hydrogenated amorphous silicon, with 10% H (modelled as H12Si108), reaction Si-H + CH3OH → Si-OCH3 + H2 of one molecule with one Si-H bond, at one 1.5 Å bond picked as typical, with the attacked Si bonded to H at 1.50, Si at 2.38, Si at 2.39 and Si at 2.41 Å, and the leaving H to 1 Si / r²SCAN+rVV10 (remark: barely checked against measurements; a learned potential made the glass; probably about 0.2 eV too low, to judge by coupled cluster on molecules) / reaction barrier measured from the molecule's most stable state beside the bond: 2.49 eV
α-cristobalite SiO2(101) with 4.9 single silanols per nm², reaction O-H* + AlCl3 → O-AlCl2* + HCl (first ligand exchange), 1.63 nm² cell / ωB97M-V//r²SCAN+rVV10 with a CCSD(T) cluster correction (remark: r2SCAN+rVV10 missed its lab check on barriers; a lower path may exist) / E_act, greatest rise from an energy minimum to a first-order saddle point: 0.70 eV / reverse barrier (largest rise from a minimum to a saddle): 0.71 eV